Simulation summary

cadmium titanium oxide Cd2TiO4 in C2/m, No. 12 / r2SCAN / crystallographic density Dx: 6.641 g/cc / average distance from each atom to its closest neighbor: 2.020 angstrom / lattice parameter a: 10.68 angstrom / lattice parameter b: 3.105 angstrom / unit-cell parameter c: 5.739 angstrom / lattice angle β of the conventional cell: 117.8 deg
BiTlK2I4Br2 in P1, No. 1 / r2SCAN / crystallographic density Dx: 4.283 g/cc / average distance from each atom to its closest neighbor: 3.098 angstrom / lattice parameter a: 8.197 angstrom / lattice parameter b: 8.427 angstrom / unit-cell parameter c: 8.752 angstrom / mean K-site bond distance (CN = 6): 3.512 angstrom
Ca-Ni-Zn compound CaNiZn4 in P-6m2, No. 187 / r2SCAN / crystallographic density Dx: 6.166 g/cc / average distance from each atom to its closest neighbor: 2.610 angstrom / lattice parameter a: 5.236 angstrom / unit-cell parameter c: 4.087 angstrom / mean radius of the first coordination shell around the zinc site: 2.577 angstrom
HfZr3Ir4As4 in P-43m / r2SCAN / crystallographic density Dx: 11.03 g/cc / average distance from each atom to its closest neighbor: 2.645 angstrom / lattice parameter a: 6.117 angstrom / mean separation ⟨d⟩ between zirconium and its 4 closest neighbors: 2.652 angstrom / mean separation ⟨d⟩ between hafnium and its 4 closest neighbors: 2.639 angstrom
potassium cadmium iridium hydride KCdIrH6 in F-43m, No. 216 / HSE06 / crystallographic density Dx: 5.990 g/cc / average distance from each atom to its closest neighbor: 1.870 angstrom / lattice parameter a: 7.293 angstrom / mean K-site bond distance (CN = 12): 2.583 angstrom
Pd2CaAs3P in Imm2, No. 44 / r2SCAN / crystallographic density Dx: 5.554 g/cc / average distance from each atom to its closest neighbor: 2.447 angstrom / lattice parameter a: 5.478 angstrom / lattice parameter b: 7.518 angstrom / unit-cell parameter c: 7.385 angstrom / mean separation ⟨d⟩ between phosphorus and its 4 closest neighbors: 2.332 angstrom
Sc2Au3In2 in R-3m / r2SCAN / crystallographic density Dx: 10.18 g/cc / average distance from each atom to its closest neighbor: 2.847 angstrom / lattice parameter a: 4.660 angstrom / unit-cell parameter c: 23.69 angstrom / mean radius of the first coordination shell around the gold site: 3.039 angstrom
gallium aluminum oxide GaAlO3 in Cm, No. 8 / r2SCAN / crystallographic density Dx: 3.661 g/cc / average distance from each atom to its closest neighbor: 1.782 angstrom / lattice parameter a: 8.375 angstrom / lattice parameter b: 5.399 angstrom / unit-cell parameter c: 2.903 angstrom / lattice angle β of the conventional cell: 90.01 deg
AlMgBa2BO6 in R3m, No. 160 / r2SCAN / crystallographic density Dx: 4.872 g/cc / average distance from each atom to its closest neighbor: 1.813 angstrom / lattice parameter a: 5.628 angstrom / unit-cell parameter c: 16.13 angstrom / mean separation ⟨d⟩ between boron and its 3 closest neighbors: 1.396 angstrom / mean separation ⟨d⟩ between aluminum and its 3 closest neighbors: 1.678 angstrom
Mg4TaO5 in I4/m / r2SCAN / crystallographic density Dx: 6.045 g/cc / average distance from each atom to its closest neighbor: 2.083 angstrom / lattice parameter a: 6.842 angstrom / unit-cell parameter c: 4.204 angstrom / mean Ta-site bond distance (CN = 6): 2.220 angstrom
strontium palladium rhodium germanide SrPdRhGe2 in I-4m2, No. 119 / r2SCAN / crystallographic density Dx: 7.563 g/cc / average distance from each atom to its closest neighbor: 2.656 angstrom / lattice parameter a: 4.273 angstrom / unit-cell parameter c: 10.64 angstrom / mean Sr-site bond distance (CN = 16): 3.367 angstrom
Ti-Mo-W-Al compound Ti6Mo3WAl2 in I4mm, No. 107 / r2SCAN / crystallographic density Dx: 7.017 g/cc / average distance from each atom to its closest neighbor: 2.701 angstrom / lattice parameter a: 4.569 angstrom / unit-cell parameter c: 18.43 angstrom / mean separation ⟨d⟩ between molybdenum and its 14 closest neighbors: 2.923 angstrom / mean separation ⟨d⟩ between tungsten and its 14 closest neighbors: 2.921 angstrom